DFT results

With LDA, we obtain for the (11-20) facet of Al2Ta4CN (P-3m1, No. 164) (slab thickness = 4.5 Å) a work function Φ of 3.74 eV.
Calculations on the (100) facet of Ru2SrGeAs (I4mm, No. 107) (slab thickness = 8.5 Å) with r2SCAN+rVV10 yield a work function Φ of 4.01 eV.